DFT results

crystal, symmetry, case, functional, strain energy E_s [meV atom⁻¹], average of the two in-plane principal stresses (tension taken as positive) [GPa]
4H-Ge, -, -2% (0001) biaxial strain, PET-OMAD-S (machine-learned potential), 8.849, -3.186
CoPtCu6, P-6m2, +1.5% biaxial strain in the (0001) plane, EAM (force field), 4.623, 4.001